polar orthorhombic (Pca21) HfO<sub>2</sub>, clamped to the polar phase's (001) plane at -2% biaxial strain, in its own lowest orientation
functional: r2SCAN+rVV10
remark: not checked against measurements
energy relative to the polar Pca21 film: -24.0 meV per formula unit

antipolar orthorhombic Pbca HfO<sub>2</sub> with a magnesium cation fraction of 3.12% and a compensating oxygen-vacancy concentration of 1.56% of O sites, clamped to the polar phase's (111) plane at -2% biaxial strain, in its own lowest orientation, one quasi-random Hf31MgO63 cell
functional: GGA-PBEsol
remark: not checked against measurements
energy relative to the polar Pca21 film: -20.0 meV per formula unit

polar orthorhombic (Pca21) ZrO2 with Ti on 6.25% of the cation sites, clamped to the polar phase's (001) plane at +3% biaxial strain, in its own lowest orientation, one quasi-random Zr30Ti2O64 cell
functional: GGA-PBEsol
remark: not checked against measurements
energy relative to the polar Pca21 film: -17.1 meV per formula unit

antipolar orthorhombic Pbca ZrO<sub>2</sub> with a barium cation fraction of 3.12% and a compensating oxygen-vacancy concentration of 1.56% of O sites, clamped to the polar phase's (001) plane at 0% biaxial strain, in its own lowest orientation, one quasi-random Zr31BaO63 cell
functional: HSE06 on r2SCAN+rVV10 geometries
remark: not checked against measurements
energy relative to the polar Pca21 film: -7.9 meV per formula unit